HSE06 with spin–orbit coupling predicts that a GaN/In0.25Al0.75N heterostructure, coherently strained to (10−10)-oriented ZnO has an electron barrier from the first layer into the second of 0.132 eV, a calculated first layer's gap of 3.05 eV and a calculated second layer's gap of 3.47 eV.
HSE06 with spin–orbit coupling gives an In0.1875Al0.8125As/In0.5Ga0.5As heterostructure, coherently strained to (001)-oriented InP an electron barrier from the first layer into the second of -0.742 eV, a hole barrier from the first layer into the second of -0.359 eV, a calculated first layer's gap of 1.75 eV and a calculated second layer's gap of 0.652 eV.
a dielectric-dependent hybrid with spin–orbit coupling gives a BaSn0.75Ti0.25O3/KTaO3 heterostructure, coherently strained to (001)-oriented KNb0.75Sb0.25O3 (remark: this method failed a lab check: barrier for electrons) an electron barrier from the first layer into the second of -0.596 eV.
a dielectric-dependent hybrid with spin–orbit coupling gives a SrZrO3/PbHfO3 heterostructure, coherently strained to (001)-oriented SrZrO3 (remark: this method failed a lab check: barrier for electrons) an electron barrier from the first layer into the second of -1.14 eV.
HSE06 with spin–orbit coupling predicts that an Al0.375Ga0.625As/Al0.9375Ga0.0625As heterostructure, coherently strained to (001)-oriented GaAs has an electron barrier from the first layer into the second of -0.176 eV, a hole barrier from the first layer into the second of 0.331 eV, a calculated first layer's gap of 1.81 eV and a calculated second layer's gap of 1.97 eV.
HSE06 with spin–orbit coupling gives an In0.1875Ga0.8125As/In0.5625Ga0.4375As heterostructure, coherently strained to (001)-oriented InP an electron barrier from the first layer into the second of -0.116 eV, a hole barrier from the first layer into the second of 0.0907 eV, a calculated first layer's gap of 0.626 eV and a calculated second layer's gap of 0.601 eV.
HSE06 with spin–orbit coupling predicts that AlAs0.8125P0.1875/In0.25Al0.75As on AlAs0.8125P0.1875(001) has an electron barrier from the first layer into the second of 0.117 eV, a hole barrier from the first layer into the second of -0.355 eV, a calculated first layer's gap of 1.99 eV and a calculated second layer's gap of 1.75 eV.
HSE06 with spin–orbit coupling gives a GaAs/In0.4375Al0.3125Ga0.25P heterostructure, coherently strained to (001)-oriented GaAs an electron barrier from the first layer into the second of 0.190 eV, a hole barrier from the first layer into the second of 0.653 eV, a calculated first layer's gap of 1.30 eV and a calculated second layer's gap of 2.15 eV.
HSE06 with spin–orbit coupling predicts that an In0.5Al0.5P/Zn0.875Cd0.125Se heterostructure, coherently strained to (110)-oriented GaAs (remark: this method failed a lab check: barrier for electrons) has an electron barrier from the first layer into the second of -0.205 eV.
HSE06 with spin–orbit coupling gives In0.5625Ga0.4375As/In0.375Al0.625Sb on InAs(001) an electron barrier from the first layer into the second of 1.27 eV, a hole barrier from the first layer into the second of -0.337 eV, a calculated first layer's gap of 0.208 eV and a calculated second layer's gap of 1.14 eV.
HSE06 with spin–orbit coupling predicts that Zn0.25Cd0.75Se/Cd0.625Mg0.375S0.0625Se0.9375 on InP(001) has an electron barrier from the first layer into the second of 0.263 eV, a hole barrier from the first layer into the second of 0.310 eV, a calculated first layer's gap of 1.51 eV and a calculated second layer's gap of 2.08 eV.
a dielectric-dependent hybrid with spin–orbit coupling predicts that β-In0.5Ga1.5O3/β-Al0.25In0.25Ga1.5O3 on β-Al0.25In0.25Ga1.5O3(001) has an electron barrier from the first layer into the second of 0.294 eV, a calculated first layer's gap of 4.58 eV and a calculated second layer's gap of 4.93 eV.
HSE06 with spin–orbit coupling gives an In0.75Al0.0625Ga0.1875P/AlAs heterostructure, coherently strained to (001)-oriented GaAs an electron barrier from the first layer into the second of 0.125 eV, a hole barrier from the first layer into the second of 0.140 eV, a calculated first layer's gap of 1.71 eV and a calculated second layer's gap of 1.97 eV.
HSE06 with spin–orbit coupling predicts that an Al0.4375Ga0.5625Sb/AlAs0.125Sb0.875 heterostructure, coherently strained to (001)-oriented InAs has an electron barrier from the first layer into the second of 0.0543 eV, a hole barrier from the first layer into the second of 0.329 eV, a calculated first layer's gap of 1.11 eV and a calculated second layer's gap of 1.50 eV.
a dielectric-dependent hybrid with spin–orbit coupling predicts that β-Al0.25Ga1.75O3/β-In0.25Ga1.75O3 on β-Ga2O3(001) has an electron barrier from the first layer into the second of -0.361 eV, a calculated first layer's gap of 5.23 eV and a calculated second layer's gap of 4.86 eV.
a dielectric-dependent hybrid with spin–orbit coupling gives a β-Al0.75In0.5Ga0.75O3/β-AlGaO3 heterostructure, coherently strained to (001)-oriented β-Ga2O3 an electron barrier from the first layer into the second of 0.813 eV, a calculated first layer's gap of 4.99 eV and a calculated second layer's gap of 6.04 eV.